InAgTe2 (space group No. 113) (+1.5% equibiaxial strain in (100)) was studied in DFT-r2SCAN, where its ΔE vs. the undeformed cell equals 2.142 meV atom⁻¹ and its avg. in-plane stress (+ = tension) equals 0.787 GPa.
Within DFT-PBE, tetragonal VIr (-0.75% equibiaxial strain in (001)) is found to have a density of states within about 0.2 eV of the Fermi energy of 1.100 states/eV per atom, an average Fermi velocity of 4.400 10⁵ m/s, a ΔE vs. the undeformed cell of 2.039 meV atom⁻¹ and an avg. in-plane stress (+ = tension) of -3.258 GPa.